Simulation summary

amorphous InGaZnO4, Ga atom (bonded to 5 O; 2.67 Å from the defect) at interstitial H (charge -1; as a hydroxyl; nearest metals Ga at 2.5 Å, Ga at 2.7 Å, In at 2.7 Å, Zn at 2.7 Å and Ga at 2.8 Å); r²SCAN (remark: not checked against measurements; a learned potential made the glass; it may ionize in a larger cell; metals trap two of the electrons, and in HSE06 such forms are almost never as stable as charge +1; includes a lasting rearrangement of the glass; without the cell's charged background, about 0.2 eV higher per unit of positive charge; with the core hole its sign may differ); initial-state Ga 1s binding-energy shift (relative to its element's mean in the defect-free film) 0.30 eV; initial-state Ga 1s binding-energy shift (relative to the same atom without the defect) -0.13 eV
amorphous Ga2O3, Ga atom (bonded to 4 O; 3.74 Å from the defect) at an O vacancy (charge 0; the missing O was bonded to 3 Ga; nearest metals Ga at 1.5 Å, Ga at 1.7 Å, Ga at 2.2 Å, Ga at 3.3 Å and Ga at 3.5 Å); r²SCAN (remark: not checked against measurements; a learned potential made the glass; with the core hole its sign may differ); initial-state Ga 1s binding-energy shift (relative to its element's mean in the defect-free film) 0.03 eV; initial-state Ga 1s binding-energy shift (relative to the same atom without the defect) -0.05 eV